Formula & Space group & Case & Method & Remark & Result & experiment \\
\hline
MgGa2SnN4 & I-42m & - & r2SCAN meta-GGA & - & volume 12.6 Å³/atom & - \\
ScSbO4 & Cmmm & +1.6% uniaxial strain along [010], other dimensions held & HSE06 hybrid DFT & - & calculated smallest direct gap 3.362 eV & - \\
hexagonal CaZnAl & P-62m, hexagonal & - & HSE06 hybrid DFT & - & density of states within about 0.2 eV of the Fermi level 0.347 states/eV per atom & - \\
trigonal RbAg$_3$Te$_2$ & P-3m1, trigonal & (0001)-plane biaxial strain: -0.8% & RS-DDH & - & calculated band gap 2.76 eV & - \\
Rh3Ru & Pm-3m & on the lattice of Rh3Co & r2SCAN+SOC & - & density of states within about 0.2 eV of the Fermi level 1.113 states/eV per atom & - \\
triclinic BaCl$_4$ & P-1, triclinic & - & DFT (PBEsol) & without LO-TO splitting & top optical phonon 382 cm-1 & - \\
rhombohedral In$_3$Al$_2$P$_4$Sb & R3m, rhombohedral & (0001)-plane biaxial strain: +1.5% & DFT-LDA & - & density of states within about 0.2 eV of the Fermi level 0.034 states/eV per atom & - \\
tetragonal In$_5$P$_2$Bi$_3$ & I-4m2, tetragonal & - & r2SCAN meta-GGA & - & calculated band gap 0.00 eV & - \\
rhombohedral Mg$_2$Zn$_3$S$_4$Te & R3m, rhombohedral & - & r2SCAN meta-GGA & - & lowest optical phonon at the zone centre (negative if imaginary) 30.38 cm⁻¹ & - \\
orthorhombic Rb$_2$PdF$_3$Cl & Amm2, orthorhombic & [001], [010] shear strain component = +2.25% & HSE06 hybrid DFT & - & lowest optical phonon at the zone centre (negative if imaginary) 57.35 cm⁻¹ & - \\
tetragonal AuGaSe$_2$ & P4$_2$/m, tetragonal & - & TPSS & - & calculated band gap 2.50 eV & - \\
hexagonal HfAuAl & P6$_3$/mmc, hexagonal & in the unit cell of NbAuAl & DFT-LDA & - & calculated band gap 0.00 eV & - \\
monoclinic BeZnAt$_4$ & C2, monoclinic & - & HSE06+D3 & - & calculated band gap 3.47 eV & - \\
tetragonal PdPt$_3$ & I4/mmm, tetragonal & in the unit cell of PdCu$_3$ & r2SCAN+SOC & - & density of states within about 0.2 eV of the Fermi level 1.188 states/eV per atom; mean Fermi velocity 3.864 10⁵ m/s & - \\
cubic Rb$_2$CaMgF$_6$ & Fm-3m, cubic & - & HISS & - & lowest optical phonon at the zone centre (negative if imaginary) 77.51 cm⁻¹ & - \\
orthorhombic Ti$_3$RuCN$_3$ & Pmm2, orthorhombic & - & DFT (PBEsol) & - & elastic Debye temperature 647.1 K & - \\
orthorhombic Ta$_3$Nb$_2$W & Cmmm, orthorhombic & - & PET-OMAD-S (machine-learned potential) & - & energy of formation -0.02 eV/atom & - \\
triclinic AsP$_7$S$_{12}$ & P1, triclinic & - & r2SCAN+D3(BJ)-ATM & - & hole mass (harmonic mean over directions) 1.473 m_e; energy of mixing from As2S3 and P2S3 in the P21/c structure -0.747 meV/atom & - \\
tetragonal Ba$_2$Y$_2$LiAg$_3$ & I4mm, tetragonal & ε_[001] = -1.5%, uniaxial & DFT-LDA & - & volume 25.9 Å³/atom & - \\
MoN2 & P63/mmc & -2.4% uniaxial strain along [11-20] & r2SCAN meta-GGA & - & volume 9.3 Å³/atom & - \\
2H-YCuO$_2$ & - & ε_[0001] = -0.8%, uniaxial & DFT (PBEsol) & - & lowest optical phonon at the zone centre (negative if imaginary) 34.34 cm⁻¹; mean electronic relative permittivity 5.076; long-wavelength refractive index (mean over directions) 2.253; birefringence (extraordinary less ordinary index) -0.140 & - \\
orthorhombic Mo$_2$RuNi & Pmmm, orthorhombic & - & DFT (PBEsol) & - & Poisson's ratio (Hill average) 0.325; longitudinal speed of sound in a polycrystal 6.324 km/s; transverse speed of sound in a polycrystal 3.218 km/s; elastic Debye temperature 449.9 K & - \\
orthorhombic Ga$_2$SeTe$_2$ & Imm2, orthorhombic & - & MACE-MPA-0 (machine-learned potential) & - & volume 30.8 Å³/atom & - \\
trigonal rubidium hexachlorostannate & P-3m1, trigonal & - & r2SCAN+rVV10 & - & energy of formation -1.81 eV/atom & Rb2SnCl6 (Fm-3m): formation enthalpy -1.761 eV/atom (single crystal, 298 K) \\